When a single titanium adatom at the B-type step edge, with its triangular microfacet, on platinum (111) is calculated with transition-state theory on r²SCAN+rVV10 with PBEsol's prefactor (remark: this method missed its lab check on barriers; the adatom is metastable, as it's lower once it enters or rearranges the surface; the slab's magnetism may be an artefact), the per-path rate constant for interlayer hopping down the step at 25 °C is 0.040 s⁻¹, the per-path rate constant for interlayer hopping down the step at 100 °C is 25 s⁻¹, the per-path rate constant for interlayer hopping down the step at 250 °C is 39000 s⁻¹ and the per-path rate constant for interlayer hopping down the step at 400 °C is 2.3e+06 s⁻¹.
We ran DFT (r2SCAN) on S substitution for Cu at the (112)[11̄0] symmetric tilt GB in CuAl₂ (θ phase) (substituting on the most open Cu site, one solute atom per 0.83 nm²) (remark: not checked against measurements; the solute relaxes over 1 Å off that site) and found that its segregation energy from its most stable form, off the lattice sites beside an empty Cu site, in bulk CuAl2 (negative if bound) is -0.68 eV.
We ran hybrid DFT (HSE06) on Pt at the Ga position in zinc blende gallium arsenide (F4̄3m) (charge 0, spin 3/2, about Td symmetry, nucleus: Ga with 4 As at 2.45 Å, 6.94 Å from the atom with the most spin, mean of 12 alike) (remark: the ground state is unsure; the isotropic part lacks core polarization) and found that its isotropic hyperfine parameter a(⁶⁹Ga) is -2.47 MHz and its b(⁶⁹Ga) (axial hf term, A∥ = a + 2b) is 0.06 MHz.
When wurtzite CdS, space group P6₃mc (No. 186), doped with Al at 2.78% of the Cd sites (5.5×10^20 cm^-3) (periodic array of neutral dopants, at the undoped r2SCAN+rVV10 lattice, no spin-orbit coupling) is calculated with TASK on r²SCAN geometries (remark: not checked against measurements), the E_F − E_C (undoped host with the same number of electrons in jellium) is 0.829 eV.
When Cr (isolated adatom) on ZrO₂ (monoclinic, bare (1̄11) face) is calculated with HSE06+D3(BJ)//r²SCAN+rVV10 (remark: the same calculation in r2SCAN+rVV10 missed its lab check on metal adatoms), the ΔE_ads from the free atom (negative = exothermic) is -1.299 eV.
When Ti-doped polar orthorhombic HfO₂ (Pca2₁) with Ti on 12.5% of cation sites ((001) film at -2% biaxial strain, one quasi-random Hf28Ti4O64 cell, uniform polarization reversal through the tetragonal structure) is calculated with r²SCAN+rVV10 (remark: this method missed its lab check; the tetragonal structure is distorted; real films switch at far lower fields), the forward intrinsic coercive field (maximum-slope estimate from the switching path) is 16.1 MV/cm and the intrinsic E_c from the steepest slope of the path (backward) is 27.2 MV/cm.
When the etch step (*Si)3CH + OH(g) → (*Si)3C• + H2O(g) (OH• taking H) on 4H-SiC(0001̄):H (1 ML, one H per top C atom) (0.98 nm² cell) is calculated with r²SCAN+rVV10 (remark: not checked against measurements; on the hexagonally stacked one of this polytype's two terraces), the energy of reaction between the separated reactants and the separated products is -0.88 eV, the reaction energy with products still adsorbed, relative to the separated reactants is -1.20 eV and the product desorption energy is 0.32 eV.
We ran PBEsol ΔSCF on r²SCAN+rVV10 geometries on an I atom (in I2Si; bonded to Si, and to Co of the surface) of reacted SiI4 (split into I2Si (on Co and Si) and 2 × I (on Co and Si)) on clean Si-Co-Si trilayer-terminated CoSi₂(111) (coverage 0.91 per nm²) (remark: its lab check passed, but had no case like this; other products may be lower) and found that its I 3d5/2 binding energy (referenced to the Fermi level, calibrated to one measured line) is 620.06 eV.
We ran RPBE on r²SCAN geometries on Mn at the B position in ZrB₂ (zirconium diboride) (P6/mmm) (rich limits set by the pure elements or spontaneous vacancies, ignoring other compounds) (remark: not checked against measurements; may not be converged with the cell's size) and found that its dissolution energy of Mn from bulk Mn (Zr-rich) is 3.17 eV and its dissolution energy of Mn from bulk Mn (B-rich) is 4.66 eV.
We ran optB86b-vdW on r²SCAN geometries on vanadium diffusing by the vacancy mechanism in RuSi (ruthenium monosilicide) (Pm3̄m) (on Si's site, paired with a vacancy of Si) (remark: not checked against measurements; the lone guest isn't fully relaxed; a moment differs between the k-meshes) and found that its solute–vacancy binding enthalpy at 0 K (positive when the pair is bound) is 0.14 eV.
When a single Cr adatom at a B step (with a triangular microfacet) of Ir(111) is calculated with transition-state theory on RPBE with r²SCAN+rVV10's prefactor (remark: the same calculation in r2SCAN+rVV10 missed its lab check on barriers), the per-path rate constant for interlayer hopping down the step at 25 °C is 7.5e+06 s⁻¹, the per-path rate constant for interlayer hopping down the step at 100 °C is 9.4e+07 s⁻¹, the per-path rate constant for interlayer hopping down the step at 250 °C is 1.7e+09 s⁻¹ and the per-path rate constant for interlayer hopping down the step at 400 °C is 8.3e+09 s⁻¹.
When an N atom (bonded to 1 Si at 1.69 Å and 3 Ga at 1.98 to 2.04 Å; bonded to the added Si; 1.5 Å into the GaN from the interface at the Ga face (0001) of GaN) at a Ga dangling bond (backed by three N) with Si in place of the Ga (charge +2; 1.3 Å into the GaN from the interface at the Ga face (0001) of GaN) in a stack of SiO2 on the polar faces of GaN is calculated with HSE06 ΔSCF (remark: atoms' shifts narrowly missed their lab check; one small model of the interface), the E_B(N 1s, with defect) − E_B(N 1s, same atom without defect) is 1.90 eV.
We ran RPBE-D3//r²SCAN+rVV10 on acetylacetone (enol) adsorbed on Ge(111), with one Cl on each top Ge atom (coverage 0.80 per nm², intact) (remark: not checked against measurements) and found that its ΔE_ads (negative means binding) is -0.36 eV.
When Cu at the Mo position in 2H-molybdenum ditelluride is calculated with r²SCAN+rVV10 (remark: this charge state isn't settled), the Bader charge of the Cu atom in charge state +2 is 0.15 e, the Bader charge of the Cu atom in charge state +1 is 0.15 e, the Bader charge of the Cu atom in charge state 0 is 0.20 e and the Bader charge of the Cu atom in charge state -1 is 0.20 e.
We ran harmonic transition-state theory on optB88-vdW//rev-vdW-DF2 on the decomposition of Al(N(CH₃)₂)2F* to Al(N(CH₃)₂)F* and N(CH₃)₂* on the Al/Ru-terminated (110) surface of RuAl (remark: the same calculation in rev-vdW-DF2 missed its lab check on barriers) and found that its lg(k_fwd/s⁻¹) at 200 °C is 6.6, its lg(k_fwd/s⁻¹) at 300 °C is 7.7, its lg(k_fwd/s⁻¹) at 400 °C is 8.4, its common logarithm of the rate constant of the back reaction in s⁻¹ per site, at 300 °C and unit coverages is 10.3 and its log10 of the probability of reaction per surface impingement from the gas at 300 °C is 0.0.
When WOCl₄(ads) → WOCl₃(ads) + Cl(ads) on tetragonal WSi₂(112) (Si termination, Si precoverage 14.5 nm⁻²) (1.24 nm² cell) is calculated with harmonic transition-state theory on RPBE//rev-vdW-DF2 (remark: the surface itself rearranges; the layer rearranges into a lower form than its reference; the search may have missed a lower arrangement of the layer; the barrier may be too low, as DFT didn't follow the whole path), the lg(k_fwd/s⁻¹) at 200 °C is 11.9, the lg(k_fwd/s⁻¹) at 300 °C is 12.0, the lg(k_fwd/s⁻¹) at 400 °C is 12.1, the common logarithm of the rate constant of the back reaction in s⁻¹ per site, at 300 °C and unit coverages is -1.9 and the log10 of the probability of reaction per surface impingement from the gas at 300 °C is -4.8.